Calculated properties

crystal	symmetry	case	method	remark	result	experimental value
Ba5Cr5O14	P-3m1	-	r2SCAN	the magnetic order is undecided	total magnetic moment per atom 0.00 μ_B/atom	-
K2RuCl6 (dipotassium hexachlororuthenate)	C2/m	-	r2SCAN	-	total magnetic moment per atom 0.00 μ_B/atom	-
(201) NbSn surface	P213	-	r2SCAN	-	E_vac − EF 4.29 eV	-
La2Ag5Al5	Pmmm	-	r2SCAN	-	ρ_calc 6.59 g/cm³; decomposition energy ΔEd (compound minus competing phases) -8 meV per atom; cohesive energy 3.74 eV atom⁻¹; total DOS at the Fermi energy 0.32 per eV per atom	-
stannite copper magnesium tin sulfide	-	-	Boltzmann equation in the hybrid HSE06	-	proportion of lattice thermal conductivity due to interband phonon tunnelling at room temperature (Boltzmann transport, HSE06) 3.07 %; κL anisotropy (max/min) at room temperature from the HSE06 phonon BTE 1.00; HSE06 Boltzmann-transport lattice thermal conductivity κl along the poorest-conducting direction at room temperature 5.61 W/mK; mean ratio of phonon linewidth to phonon frequency at room temperature from the Boltzmann equation with HSE06 force constants 3.16 %; average lattice thermal conductivity at room temperature (HSE06) 5.61 W/mK	-
RbAg3Al2	P6/mmm	(10-10) surface	r2SCAN	perhaps lowered by a distortion	surface energy σ 0.54 J/m²	-
CuGaSnSe4	I-4	-	HSE06	-	total magnetic moment per atom 0.00 μ_B/atom	-
(010) Ca3LaGe2 surface	Pmc21	-	PBEsol	-	surface energy σ 0.65 J/m²	-
K2PdAs2	Cmcm	-	Boltzmann equation in r2SCAN	-	ratio of coherence conductivity κc to total lattice thermal conductivity κL at room temperature (BTE with the r2SCAN functional) 12.91 %; ratio of largest to smallest principal lattice thermal conductivity at room temperature from the phonon Boltzmann equation at the r²SCAN level 1.47; lattice thermal conductivity along the least conductive direction at room temperature (BTE, r2SCAN) 0.69 W/mK; average frequency-normalised phonon broadening at room temperature at the r2SCAN level 5.0 %; mean phonon thermal conductivity at room temperature calculated with the r2SCAN functional 0.797 W/mK	-
InAl7N8	Cm	-	r2SCANh	-	low-frequency dielectric constant 8.4	-
TlSc4Se3	P63/mmc	-	r2SCAN with the coupling to phonons	-	γ (r2SCAN) 20.39 mJ/(mol K²)	-
rock-salt hafnium(III) nitride	Fm-3m	-	linear response in r2SCAN	-	electron-phonon mass enhancement parameter λ at the r2SCAN level 0.96	-
(210) Ca3Au2Bi surface	Pnma	-	r2SCAN+rVV10	-	E_vac − EF 3.61 eV	-
Ni6GaAs	Fm-3m	-	r2SCAN	-	cell volume per atom 11.1 Å³ per atom	-
MnNi2	Cmmm	-	r2SCAN	-	ρ_calc 8.30 g/cm³; decomposition energy ΔEd (compound minus competing phases) 39 meV per atom; cohesive energy 4.37 eV atom⁻¹; total DOS at the Fermi energy 0.54 per eV per atom	-
Cd2Si2AsP3	C2	-	G0W0 with spin-orbit coupling	-	calculated band-gap energy 2.02 eV	-
YCu2	Imma	-	r2SCAN	-	total magnetic moment per atom 0.00 μ_B/atom	-
Cr5Se6S2	C2/m	-	r2SCAN	-	formation energy -0.84 eV atom⁻¹	-
(105) BiSc3Te2 surface	Immm	-	r2SCAN	-	surface energy σ 0.52 J/m²	-
(110) GdPt3 surface	Pm-3m	-	r2SCAN	-	surface energy σ 1.80 J/m²	-
(041) ScSe5 surface	Cmcm	-	r2SCAN+D4	-	E_vac − EF 5.25 eV	-
In3Se2S2	C2/m	-	r2SCAN	-	electrical resistivity of a square nanowire 8 nm wide at room temperature (r2SCAN, with any SOC correction) 84.0 uOhm cm; τ_Drude (300 K, r2SCAN, SOC-corrected where applicable) 5.1 fs; r2SCAN Ziman electron-phonon resistivity at 77 K, SOC-corrected where applicable 15.83 uOhm cm; bare plasma frequency from the r2SCAN functional, after any correction for spin-orbit effects 3.38 eV; temperature coefficient of resistivity (TCR) due to electron-phonon scattering at room temperature 0.351 % per K; ρ_max/ρ_min over directions (r2SCAN, SOC-corrected where applicable) 4.66	-
Na2HgSiO4	I-42m	-	r2SCAN	-	modulus of elasticity in shear 28 GPa; modulus of elasticity 77 GPa	-
calcium ferrite-type CaAl2O4	-	-	r2SCAN0	-	formation energy -3.35 eV atom⁻¹	CaAl2O4 (monoclinic, P21/c): formation enthalpy -2323 kJ/mol